Calculated properties

reduced-density amorphous InGaZnO4 (ρ = 4.75 g cm⁻³), Ga atom (neighbours O at 1.82, 1.83, 1.84 and 1.88 Å; nearest metal Ga at 2.88 Å), no defects, quench #1 by HSE06 ΔSCF on r2SCAN geometries (remark: not checked against measurements; a learned potential made the glass) -> core-level Ga 2p binding-energy shift (relative to its element's mean in the defect-free film) -0.30 eV